| formula | system | method | result |
|---|---|---|---|
| gaseous CH2OH⁺ | singlet, cation of: hydroxymethyl radical | ωB97X-D3(BJ) | Hirshfeld charge of the CH₂ group 0.67 e; Hirshfeld charge of the OH group 0.33 e |
| gaseous (CF3)2C=CH2 | name: hexafluoroisobutene | ωB97X-D3(BJ) | Hirshfeld charge of the CH₂ group 0.11 e; lowest charge from Hirshfeld population analysis on any C site without bonds to H -0.11 e; highest Hirshfeld atomic charge of any C without C–H bonds 0.21 e; Hirshfeld charge on each F atom -0.08 e |